At the vdW-DF-cx level, a (010) slab of Al2As4In3Sb (#44) (8.5-Å-thick slab) shows a theoretical band gap Eg of 0.74 eV.
At the HSEsol level, the Au-Sn compound Au3Sn4 (#12) shows a theoretical band gap Eg of 0.00 eV.
According to HISS+SOC, a (100) slab of RbNaZnS2 (rubidium sodium zinc sulfide) (#15) (10.1-Å-thick slab) has a theoretical band gap Eg of 2.91 eV.
According to OFR2, orthorhombic BCr has a theoretical band gap Eg of 0.00 eV. When it is measured, the band gap is 0 eV (orthorhombic, Bf type, metallic, no gap).
According to HSE06, Ir3Rh3Ti2 (Pmmm) has a theoretical band gap Eg of 0.00 eV.
At the HSE12s level, SnNi2S3 (tin nickel sulfide) (#164) (remark: doubtful: it relaxed to a cell whose proportions differ from the given one's by over 8%) shows a theoretical band gap Eg of 2.05 eV.
According to evGW0@PBEsol, ordered Zn0.25Mg0.75S (#42) has a theoretical band gap Eg of 4.74 eV.
According to r2SCAN, a (11-20) slab of In2AuCoSb2 (indium gold cobalt antimonide) (#166) (4.4-Å-thick slab) has a theoretical band gap Eg of 0.00 eV.
According to HSE06, a (101) slab of Ni-Au-Sn compound NiAuSn4 (#123) (11.2-Å-thick slab) has a theoretical band gap Eg of 0.00 eV.
At the HSE06+D3(BJ) level, O3SiSn (#63) (remark: doubtful: the gap is so narrow that the bands may be crossed or inverted) shows a theoretical band gap Eg of 0.11 eV.
At the HSE06 level, a (10-10) slab of La-Ir-Ni-Sn compound La3IrNi2Sn3 (#189) (19.2-Å-thick slab) shows a theoretical band gap Eg of 0.00 eV.
According to HSE06, a (001) slab of Pt-Au-Cu compound PtAu5Cu6 (#71) (17.7-Å-thick slab) has a theoretical band gap Eg of 0.00 eV.
At the PBEsol level, a (100) slab of Fe-Rh-Pd compound Fe3RhPd2 (#65) (3.8-Å-thick slab) shows a theoretical band gap Eg of 0.00 eV.
At the HSE06 level, ScAu8Ga2 (P-1) shows a theoretical band gap Eg of 0.00 eV.
According to r2SCAN, the (110) surface of YSc4Pd5 (P4/mmm) (4.7 Å film) has a theoretical band gap Eg of 0.00 eV.
At the HSE06 level, the V-Ru-Ag compound VRuAg2 (#129) shows a theoretical band gap Eg of 0.00 eV.
At the HISS level, BaCa2N4SrZn2 (#38) shows a theoretical band gap Eg of 1.91 eV.
According to HISS, a (11-20) slab of AsCdInS (#160) (6.3-Å-thick slab) has a theoretical band gap Eg of 2.20 eV.
According to r2SCAN, the (10-10) surface of Hf6GaP2 (P-62m) (6.2 Å film) has a theoretical band gap Eg of 0.00 eV.
According to PBEsol, BaSr2Cu3As3 (barium strontium copper arsenide) (#155) has a theoretical band gap Eg of 0.00 eV.
According to HSE06, Fr2RbLuF6 (francium rubidium lutetium fluoride) (#225) has a theoretical band gap Eg of 7.69 eV.
According to HSE06, a (100) slab of Ag5Br2F3 (#12) (15.4-Å-thick slab) has a theoretical band gap Eg of 1.15 eV.
At the HSE03 level, a (001) slab of Sr-Ag-Bi compound SrAgBi (#129) (15.0-Å-thick slab) shows a theoretical band gap Eg of 0.00 eV.
According to HSE06, a slab cut parallel to the (110) plane of Fe-Co-Zn compound FeCoZn (~10 Å thick, outermost Co replaced by Ir) has a theoretical band gap Eg of 0.00 eV.
According to PBEsol, a (0001) slab of V-Sn compound VSn2 (#180) (4.9-Å-thick slab) has a theoretical band gap Eg of 0.00 eV.
At the HSE06 level, TaVO5 (tantalum vanadium oxide) (#85) shows a theoretical band gap Eg of 3.19 eV.
At the PBEsol level, the Nd-Pt compound NdPt (#63) shows a theoretical band gap Eg of 0.00 eV.
According to PBEsol, Hf2CuSi4 (hafnium copper silicide) (#63) has a theoretical band gap Eg of 0.00 eV.
At the RS-DDH level, K2Au2ZrTe4 (potassium gold zirconium telluride) (#21) shows a theoretical band gap Eg of 1.72 eV.
At the HSE06 level, a (001) slab of PbTe2 (lead telluride) (#205) (3.8-Å-thick slab) shows a theoretical band gap Eg of 0.00 eV.
At the HSE06 level, Ba2Ge6MgN6O6 (#148) shows a theoretical band gap Eg of 3.95 eV.
At the LDA level, a (110) slab of Co-Zn compound Co3Zn (#123) (3.6-Å-thick slab) shows a theoretical band gap Eg of 0.00 eV.